{"compound": "Ga1 S2 Tl1", "system": "2D slab", "method": "r2SCAN meta-GGA", "remark": "doubtful", "CBM depth below vacuum [eV]": 4.16}
{"compound": "Hg1 Pb1 Se2", "system": "2D slab, +1.5% biaxial strain in its plane", "method": "PBEsol+D3", "CBM depth below vacuum [eV]": 5.40}
{"compound": "MoSe2", "system": "sheet", "method": "revPBE+SOC", "CBM depth below vacuum [eV]": 3.84}
{"compound": "Sn1 Te1", "system": "2D slab, +1.5% uniaxial strain in its plane, at right angles to a shortest lattice vector, other dimensions held", "method": "DFT (PBEsol)", "remark": "doubtful: the k-points may have missed a band edge, or a crossing of bands", "CBM depth below vacuum [eV]": 3.51}
{"compound": "Pb1 S1 Se1 Sn1", "system": "2D slab", "method": "LAK", "remark": "doubtful", "CBM depth below vacuum [eV]": 2.21}
{"compound": "Mo1 S4 W1", "system": "2D slab, -1% uniaxial strain along a shortest lattice vector", "method": "AM05", "CBM depth below vacuum [eV]": 3.89}
{"compound": "Br3 Cl1 Hg2", "system": "2D slab", "method": "DFT (PBE)", "CBM depth below vacuum [eV]": 4.35}
{"compound": "Pt1 S2 Se2 Zr1", "system": "2D slab, +0.75% biaxial strain in its plane", "method": "DFT (PBEsol)", "remark": "doubtful", "CBM depth below vacuum [eV]": 4.80}
{"compound": "Al1 Cd1 In1 S4", "system": "2D slab", "method": "HSE06@PBE", "remark": "doubtful", "CBM depth below vacuum [eV]": 4.06}
{"compound": "Ge1 Se1 Sn1 Te1", "system": "2D slab", "method": "HSE06@PBE", "remark": "doubtful", "CBM depth below vacuum [eV]": 3.05}
{"compound": "Te2 W1", "system": "2D slab, +1% biaxial strain in its plane", "method": "HSEsol", "CBM depth below vacuum [eV]": 3.59}
{"compound": "AlGa5Se6", "system": "sheet, +1.5% biaxial strain in its plane", "method": "DFT (PBE)", "remark": "doubtful", "CBM depth below vacuum [eV]": 4.09}